At the MACE-MPA-0 (machine-learned potential) level, Ir2SnPb (space group #38) shows an energy of mixing from IrSn and IrPb in the P63/mmc structure of 9.217 meV/atom.